compound & symmetry & theory & remark & formation energy [eV per atom] \\
\hline
tetragonal W5MoSi2 & P-4m2, #115 & DFT-PBEsol & - & -0.15 \\
rhombohedral scandium(III) selenide & R-3c, #167 & SCAN+rVV10 & doubtful: it includes the strain energy of another functional's geometry & -1.90 \\
trigonal Zn2Al7 & P-31m, #162 & PET-OMat-S (machine-learned potential) & - & 0.01 \\
monoclinic HfV2S2Se3Te & Cm, #8 & HSE06+D3(BJ) & - & -1.00 \\
Ca2SiSe2S2 & Cc & DFT-r2SCAN & - & -1.65 \\
monoclinic CsRb5C2O6F2 & Pm, #6 & r2SCAN+D3(BJ)-ATM & doubtful: it includes the strain energy of another functional's geometry & -2.15 \\
trigonal SnGe3Te4 & P3m1, #156 & DFT-HSE06 & doubtful: it includes the strain energy of another functional's geometry & -0.04 \\
hexagonal BaPd2Cu3 & P6/mmm, #191 & DFT-r2SCAN & - & -0.24 \\
monoclinic Na2HgSiS2Se2 & C2, #5 & PET-OMAD-S+D3(BJ) (machine-learned potential) & - & -0.77 \\
tetragonal TaNi4 & I4/m, #87 & MACE-MPA-0 (machine-learned potential) & - & -0.27 \\
monoclinic K2NaSc3Se6 & Cm, #8 & DFT-r2SCAN & - & -1.85 \\
cubic Ba2ScZrO6 & Fm-3m, #225 & DFT-r2SCAN & - & -3.32 \\
tetragonal ScRuRh2B & P4/mmm, #123 & revTPSS & - & -0.59 \\
orthorhombic TiRu2IrAl2 & Cmmm, #65 & LAK & doubtful: it includes the strain energy of another functional's geometry & -0.98 \\
trigonal NaHgBiF6 & P3, #143 & DFT-r2SCAN & - & -2.39 \\
tetragonal MoAl4 & I4/m, #87 & DFT-HSE06 & doubtful: it includes the strain energy of another functional's geometry & -0.25 \\